Computed values

Compound, Space group, Case, Method, Remark, Result, measured
W2NiP3(100), "C2/m, No. 12", 6.1 Å thin film, r2SCAN+SOC, -, surface formation energy 2.41 J/m^2, -
Ti2WRu, P4/mmm, "(110) surface, 10.9 Å film", r2SCAN, -, workfunction 4.50 eV, -
ZrPt2S2Te4, "P3m1, No. 156", "neutral Te-on-Zr antisite, 36-atom host supercell", r2SCAN+rVV10, -, density of states within about 0.4 eV of the Fermi energy 0.375 states/eV per atom, -
AlOCl, -, "neutral Al monovacancy in a sheet, 24-atom host supercell", LDA, -, highest spin magnetic moment among all atomic sites 0.499 μ_B, -
MoMnIrSi, "F-43m, No. 216", -, r2SCAN+rVV10, doubtful, magnetization M 0.52 μB/atom, -
Ta7Mo, "C2/m, No. 12", "Hf on the Ta site (next to 8 Ta), 1/28 substitution", HSE06, -, density of states within about 0.4 eV of the Fermi energy 0.948 states/eV per atom, -
WRuNiSi3(11-20), "R3m, No. 160", 3.9 Å thin film, r2SCAN, -, surface formation energy 1.92 J/m^2, -
SiP, R3m, "sheet, 4 layers", rVV10, doubtful, VBM depth below vacuum 5.17 eV, -
Hf2WGa2, P4/mbm, "(100) surface, 3.4 Å film", PBEsol, -, workfunction 4.04 eV, -
Ti5V2C3, "R-3m, No. 166", "B on the C site (site 1 of 2), 1/12 substitution", r2SCAN, -, cell length a 2.996 Å; c 49.64 Å; average of the 6 shortest interatomic distances from the doping site 2.164 Å; per-atom volume change ΔV/V_0 1.107 %, -
TiCrAl6, "P4/mmm, No. 123", "neutral Al monovacancy (next to 8 Al and 4 Ti), 32-atom supercell, referenced to the pure elements", PBEsol, -, formation energy 2.31 eV, -
TiCo2Ni3Al4, "P4mm, No. 99", "Ge on the Al site (site 3 of 4), 1/16 substitution", HSE06, -, substitution energy 0.99 eV, -
monoclinic AlNbO4(110), -, 10.7 Å thin film, r2SCAN, -, EA 3.54 eV, -
cubic SrTiO3, Pm-3m, "Gd substituting for Ti, 7.14% Gd", HSE06, "doubtful: the cells may differ in a second way, such as a distortion that only some of them made, so their differences needn't come from the stated change", computed widest band gap in the vicinity of the Fermi level 3.468 eV, undoped SrTiO3 (Pm-3m): band gap = 3.2 eV (bulk)
Na4LiI5(001), "Immm, No. 71", 11.2 Å thin film, HSE06, -, computed VBM–CBM gap 4.11 eV, -
Pb2SnMgTeS3, "P-1, No. 2", -, PBEsol, doubtful: the gap is so narrow that the bands may be inverted, average electron effective mass 0.24 m_e, -